Calculated properties

According to PBEsol, a (112̄0)-oriented surface of HfTe (space group P6̄m2) (7.4 Å thick film) has a specific surface energy of 1.22 J/m2.

According to PBEsol, a (112̄0)-oriented surface of BeHgZn₂S₄ (space group R3m) (5.6 Å thick film) has a specific surface energy of 0.39 J/m2.